First-principles data

O12 Ra4 Ru3 Zr1 (No. 166) by r2SCAN shifted to the HSE06 gap => n(E ⊥ c) at 589 nm 2.09, n_c(589 nm) 2.68
Ag2 Cs3 F9 Hg1 (No. 164) by DFT-r2SCAN => mean Bader atomic volume of cesium 31.7 Å³, mean Bader atomic volume of silver 14.6 Å³, mean Bader atomic volume of mercury 17.1 Å³, mean Bader atomic volume of fluorine 14.2 Å³
Pd1 Pt1 V1 (No. 63) by DFT-r2SCAN => modulus of elasticity in shear 87.5 GPa, modulus of elasticity 230 GPa, Poisson coefficient 0.31, ρ 13.4 g cm⁻³, bulk modulus (K) 204 GPa, universal elastic anisotropy index 0.31
CaAg2 (Imma) by DFT-r2SCAN => optical dielectric constant (real part, 633 nm) -14, ε_2 at 633 nm 15